Simulation summary

Calculations on an O atom (bonded to 4 In at 2.08 to 2.46 Å) in amorphous In-Ga-O with In:Ga = 2:1 (pristine, quenched model 2) with r²SCAN (remark: such values missed their lab check; a learned potential made the glass) yield an oxygen-17 quadrupolar coupling C_Q of 3.24 MHz and an electric field gradient asymmetry parameter of 0.43.
With rev-vdW-DF2//r2SCAN+rVV10, we obtain for the reaction Ru(tmm)(CO)3 → Ru(tmm)(CO)2* + CO (Ru(tmm)(CO)3 = tricarbonyl(trimethylenemethane)ruthenium) at a full inhibitor layer of 3-hexyne (bound by hexyne + H* → C6H11*; 2.7 per nm²), less one molecule per cell, on model native oxide of Mo: a-MoO3, 4.1 OH nm⁻² (1.46 nm² supercell) (remark: not checked against measurements; an unconfirmed saddle; one patch of a glass that a learned potential made) a ΔE‡ relative to the separated reactants of 1.38 eV, an activation barrier relative to the adsorbed state of 2.09 eV and an inhibitor-induced shift in transition-state energy (inhibited minus uninhibited surface, each at its best site) of 0.16 eV.
With B3LYP-D4/C-PCM, we obtain for the third transition state in the aqueous cleavage of the Si-Si bond of Si(SiH3)(SnH3)(OH)-SiH3 (a cluster model of SiGeSn) by F⁻ (3 further explicit waters, etchant at 1 mol/L, associative path; at this point: H transfer) a Si(central)–Si(leaving) bond length of 4.029 Å and an abs(ν_imag) of 848 cm⁻¹.
Calculations on Hf0.5Zr0.5O2 + 6.25 at.% Ga (cation basis), orthorhombic Pbca, antipolar, with 1.56% of O sites empty to balance the dopant charge (epitaxially strained to the (001) plane of the polar phase at +2% biaxial strain, in its own lowest-energy orientation, single Hf15Zr15Ga2O63 SQS) with HSE06 on r2SCAN+rVV10 geometries (remark: not checked against measurements) yield a HOMO energy relative to the polar Pca2_1 film, anion-aligned of 0.01 eV and a conduction band edge relative to that of the polar Pca21 film, with levels aligned at the anions of 0.23 eV.